DFT results

Task: estimate the a mean-field microkinetic model on rev-vdW-DF2 (worse than guessing on published processes) result for thermal ALD of Ru on Ru(0001) using Ru(dmbd)(CO)₃ and H₂O (doses: 10 Pa for 2 s then 100 Pa for 10 s, with 5 s purges, dmbd: 2,3-dimethylbutadiene) (remark: this model missed its lab check; the model has no sink for the precursor's carbon, so any that stays limits growth; self-limited growth).
Answer: net number of Ru atoms deposited per unit area per cycle at 300 °C 2.9 atoms/nm² and net number of Ru atoms deposited per unit area per cycle at 400 °C 3.5 atoms/nm²

Task: estimate the transition-state theory on HSE06-D3(BJ)//r2SCAN+rVV10 result for tricarbonyl(cycloheptatriene)molybdenum adsorbed on a full inhibitor layer of (dimethylamino)trimethylsilane (bound by SiMe3(NMe2) + H* → SiC3H9* + C2H7N; 2.7 per nm²) on amorphous Al₂O₃ surface bearing 7.2 OH groups per nm² (supercell area 1.11 nm², p_gas = 10 Pa) (remark: not checked against measurements; one patch of a glass that a learned potential made; the slab has a lower form; with estimated vibrations).
Answer: log10(equilibrium coverage) of the molecularly adsorbed species at 250 °C, as a fraction of sites and with reactions neglected -6.5